{"formula": "CuAu-ordered AlGaN₂", "case": "+2.4% biaxial strain in the (001) plane", "xc": "HSE06", "calculated band gap [eV]": 4.06}
{"formula": "zinc-blende CdTe", "xc": "HSE06", "calculated band gap [eV]": 1.54, "lab value": "band gap = 1.5 eV (sphalerite, at Γ)"}